NbAsS5 [No. 1] | r²SCAN+rVV10 | enthalpy of formation: -0.6 eV per atom
Ru2Pd3Sb5 [Pnma] | r²SCAN+rVV10 | enthalpy of formation: -0.3 eV per atom
Ti2GeO5 [No. 74] | r²SCAN+U+rVV10 | enthalpy of formation: -2.8 eV per atom
BaGa2GeTe5 [No. 46] | r2SCAN meta-GGA | enthalpy of formation: -0.7 eV per atom
Mg7FeV6O14 [P-1] | r²SCAN+U | enthalpy of formation: -2.5 eV per atom
Cd4TeSeS2 [No. 121] | r²SCAN+rVV10 | enthalpy of formation: -0.7 eV per atom
Ru2WReO8 [No. 34] | r2SCAN meta-GGA | enthalpy of formation: -1.6 eV per atom
Au3IrOF4 [No. 1] | r²SCAN+rVV10 | enthalpy of formation: -0.9 eV per atom
RaAg2Au4 [No. 12] | r2SCAN meta-GGA | enthalpy of formation: -0.3 eV per atom
NbPd3Te3 [No. 59] | r²SCAN+rVV10 | enthalpy of formation: -0.4 eV per atom
PbSnTe2 [No. 166] | r²SCAN+rVV10 | enthalpy of formation: -0.4 eV per atom
TaZn [No. 166] | r2SCAN meta-GGA | enthalpy of formation: -0.1 eV per atom